{"compound": "tetragonal MoSi2", "space_group": "I4/mmm, tetragonal", "system": "freestanding 0.23-nm-thick (110)-oriented thin film, 1 atomic layer", "method": "RPBE on rescaled r2SCAN geometries", "maximum atomic magnetic moment [Bohr magnetons]": 1.79, "lowest site magnetic moment (largest moment taken as positive) [Bohr magnetons]": -0.05, "Σμ_i over all atoms in the 3-atom cell [Bohr magnetons]": 1.69}
{"compound": "cubic CoSi", "space_group": "P2_13, cubic", "system": "freestanding 0.22-nm-thick (100)-oriented thin film, 4 atomic layers, both faces Co/Si-terminated and cut 0.87 Å above the next Co/Si layer", "method": "DFT-r2SCAN", "remark": "the relaxation wasn't fully converged; magnetic here, unlike the bulk, perhaps spuriously; functionals differ widely on its moments", "maximum atomic magnetic moment [Bohr magnetons]": 1.20, "lowest site magnetic moment (largest moment taken as positive) [Bohr magnetons]": -0.04, "Σμ_i over all atoms in the 4-atom cell [Bohr magnetons]": 2.32}
{"compound": "Rh", "space_group": "Fm-3m", "system": "free-standing 0.81 nm diameter [110] nanowire, 10 atoms per repeat", "method": "PBEsol on rescaled r2SCAN geometries", "remark": "functionals differ widely on its moments", "maximum atomic magnetic moment [Bohr magnetons]": 0.46, "lowest site magnetic moment (largest moment taken as positive) [Bohr magnetons]": 0.22, "Σμ_i over all atoms in the 10-atom cell [Bohr magnetons]": 3.38}
{"compound": "WC", "space_group": "P-6m2", "system": "free-standing 0.65 nm diameter [10-10] nanowire, 16 atoms per repeat, as W8C8", "method": "PBEsol on rescaled r2SCAN geometries", "remark": "functionals differ widely on its moments", "maximum atomic magnetic moment [Bohr magnetons]": 0.00}